Computed values

Na2HgO2 (No. 139), v_Na defect, in the growth limit that most favours this defect | r2SCAN with HSE06 band edges (remark: further charges may be stable) | formation energy with Fermi level in mid gap: 1.73 eV
nickel disilicide (NiSi2) (No. 225), dilute Nb dopant | r2SCAN meta-GGA (remark: it replaces Si; with a chemical potential of -0.1 eV for the replaced atom) | heat of solution from its element: 0.45 eV
Cu3AsS4 (I-42m), Cu vacancy, site 2a at 0 0 0, in the growth that favours it most | r2SCAN with HSE06 band edges | formation energy with Fermi level at valence band top (charge 0): 0.52 eV | formation energy with Fermi level at valence band top (charge -1): 0.55 eV
WCo3(10-11) slab (No. 187), terminated by W over Co | r2SCAN meta-GGA | work function: 4.5 eV
caesium dithionate (Cs2S2O6) (No. 186), (10-10)-oriented surface, terminated by Cs (out of CsS2) over O, 2 O, 2 S (out of CsS2) and 2 O | r2SCAN meta-GGA | surface energy: 0.2 J/m²
RTP (RTP), Ga_Ti defect, site at 0.25 0.76 0.82, multiplicity 4, Wyckoff letter a | r2SCAN with HSE06 band edges | unpaired electrons (charge +1): 0.00 | unpaired electrons (charge 0): 1 | unpaired electrons (charge -1): 0.00
strontium tellurate (SrTeO4) (No. 60), self-trapped hole (STH) | r2SCAN meta-GGA | trapping energy: 1.05 eV | level above valence band: 2.58 eV | distortion energy: 1.53 eV
Ca7Ge2NbN9 (No. 11), v_Nb^× defect, Nb-rich limit | r2SCAN meta-GGA | unrelaxed formation energy: 13.29 eV | change of net moment: 1 μB
YB (Cmcm) | r2SCAN+rVV10 | exfoliation energy: 110.5 meV/Å² | exfoliation energy: 313 meV/atom | layer states at Fermi level: 0.48 per eV per atom | layer work function: 3.49 eV | layer net moment: 0.24 μB per formula unit
sillenite-type Bi12GeO20, F_O defect, 8c site (0.3, 0.3, 0.3) | HSE06 hybrid DFT | transition level above valence band (+1/-1): 3.37 eV | transition level below conduction band (+1/-1): 0.25 eV
BaMnS2 (Cmcm), (100) surface, ending in BaMnS2 over BaMnS2 | r2SCAN+rVV10 | surface energy: 0.9 J/m²
Cu2ZnSi0.75Ge0.25S4 (Pmn21), random alloy | HSE06 hybrid DFT | calculated band gap with spin-orbit coupling: 2.31 eV | calculated gap bowing: 0.75 eV
Cu0.25Ag0.75GaTe2 (No. 122), configurationally random alloy | r2SCAN+rVV10 | energy of formation: -0.3 eV per atom
nickel(II) metavanadate (NiV2O6) (No. 15), (110)-oriented surface, terminated by O (out of VO2) over VO (out of VO2) and O | r2SCAN+U | filled surface states above valence top: 0.18 eV | tensile surface stress averaged over directions: 0.6 N/m
Y6Bi2SbTe3 (C2/m), (11-2) surface, ending in Y6Bi2SbTe3 over Y6Bi2SbTe3 | r2SCAN+rVV10 | surface energy: 0.6 J/m²
Zr5Ti7O24 (No. 7), v_Zr defect, Wyckoff site 2a, (x, y, z) = (0.78, 0.25, 0.72), atomic chemical potentials minimizing the defect formation energy | r2SCAN with HSE06 band edges | formation energy with Fermi level at valence band top (charge +4): 2.19 eV | formation energy with Fermi level at valence band top (charge +3): 3.02 eV | formation energy with Fermi level at valence band top (charge +1): 5.25 eV | formation energy with Fermi level at valence band top (charge 0): 6.31 eV | formation energy with Fermi level at valence band top (charge -1): 8.24 eV | formation energy with Fermi level at valence band top (charge -2): 9.48 eV
rhombohedral lanthanum aluminium oxide, Sr_La-Si_Al pair | PBE0 | binding energy (positive if they attract) (Si_Al(+1) + Sr_La(0) → Si_Al–Sr_La(+1)): 0.04 eV | binding energy (positive if they attract) (Si_Al(+1) + Sr_La(-1) → Si_Al–Sr_La(0)): 0.13 eV
Mg2Al2S5 (No. 164), Be_Al defect | r2SCAN+rVV10 with HSE06 band edges (remark: further charges may be stable) | zero phonon line (electron capture at charge 0): 2.19 eV | relaxation energy (electron capture at charge 0): 0.63 eV | mean phonon energy (electron capture at charge 0): 43 meV | lower bound on the Huang Rhys factor (electron capture at charge 0): 14.5 | classical barrier to nonradiative capture (electron capture at charge 0): 0.97 eV | emission peak if radiative (electron capture at charge 0): 1.56 eV
Ag2MgSiS4 (No. 82), v_Si defect | r2SCAN with HSE06 band edges (remark: further charges may be stable) | transition level above valence band (+2/+1): 0.80 eV | transition level below conduction band (+2/+1): 2.13 eV | transition level above valence band (+1/0): 0.94 eV | transition level below conduction band (+1/0): 1.99 eV | transition level above valence band (0/-2): 1.17 eV | transition level below conduction band (0/-2): 1.76 eV
stannous sulfide (SnS) (No. 63), (010)-oriented surface, terminated by Sn over S, from the bulk band edges | r2SCAN+rVV10 | ionization potential: 4.9 eV [observed: SnS (Pnma): ionisation energy 4.71 eV (single crystal, 300 K, XPS)]
alpha-AgGaO2 (R-3m), neutral Ga vacancy, Ga-rich | r2SCAN meta-GGA | defect formation energy: 8.3 eV
strontium pyrotantalate (Sr2Ta2O7) (No. 63), v_O defect, Wyckoff position 8f (0, 0.21, 0.01) | r2SCAN with HSE06 band edges (remark: further charges may be stable; The perfect crystal gains by a distortion that a defect or a carrier set off in another calculation, so it is probably unstable at 0 K, and these numbers are for the undistorted form) | unpaired electrons (charge +2): 0.00 | unpaired electrons (charge +1): 1
calcium magnesium diphosphate (CaMgP2O7) (No. 2), Li_Ca defect, in the growth limit that most favours this defect | r2SCAN with HSE06 band edges (remark: further charges may be stable) | formation energy with Fermi level in mid gap: -0.45 eV
CaP4O11 (Cmce), Mg on Ca's site, in the growth that favours it most | r2SCAN with HSE06 band edges | formation energy with Fermi level at valence band top (charge 0): 0.29 eV
mercury hydroxyfluoride (Hg(OH)F) (No. 19), (100)-oriented surface, terminated by half a layer of Hg over H, from the bulk band edges | HSE06 hybrid DFT | electron affinity: 4.6 eV
orthorhombic lanthanum disulphide(201) slab, terminated by S over S and 2 S, from the bulk band edges | HSE06 hybrid DFT | electron affinity: 3.8 eV
dititanium carbide (Ti2C) (No. 227), dilute Au dopant | r2SCAN meta-GGA (remark: it replaces Ti) | heat of solution at saturation: 4.16 eV | change of volume: -0.7 Å³ per solute atom
YV0.625Al0.375O3 (Pnma), random alloy | r2SCAN+U | mean nearest neighbour distances (V–O): 2.01 Å | mean nearest neighbour distances (Al–O): 1.93 Å
aluminium nitride (AlN), Sc_Al-Ge_Al pair | r2SCAN meta-GGA | metastable transition level above valence band (+1/0): 4.22 eV | metastable transition level above valence band (0/-1): 3.78 eV
Zn2MoO4(Se0.7Te0.3O3) (No. 4), configurationally random alloy | HSE06 hybrid DFT | calculated band gap with spin-orbit coupling: 5.05 eV | calculated gap bowing: 0.73 eV
HgBeSe2 (No. 33), Li_Be defect, in the growth limit that most favours this defect | r2SCAN with HSE06 band edges (remark: further charges may be stable) | formation energy with Fermi level at valence band top (charge +1): 0.82 eV | formation energy with Fermi level at valence band top (charge 0): 0.78 eV | formation energy with Fermi level at valence band top (charge -1): 1.11 eV
barium hexafluoroarsenate (Ba(AsF6)2) (No. 1), H_i defect | r2SCAN+rVV10 with HSE06 band edges (remark: further charges may be stable) | zero phonon line (hole capture at charge -1): 5.00 eV | relaxation energy (hole capture at charge -1): 1.91 eV | mean phonon energy (hole capture at charge -1): 44 meV | lower bound on the Huang Rhys factor (hole capture at charge -1): 43.2 | classical barrier to nonradiative capture (hole capture at charge -1): 1.25 eV | emission peak if radiative (hole capture at charge -1): 3.09 eV